{"formula": "γ-silicon nitride", "sg": "Fd-3m, No. 227", "measured": "band gap 5.05 eV (γ, spinel)", "xc": "HSE06@PBE", "computed E_g [eV]": 4.80}
{"formula": "Li2VCrO4", "sg": "C2/m", "case": "+3% uniaxial strain along [001], other dimensions held", "xc": "PBE", "remark": "doubtful: the gap is so narrow that the bands may be crossed or inverted", "computed E_g [eV]": 0.03}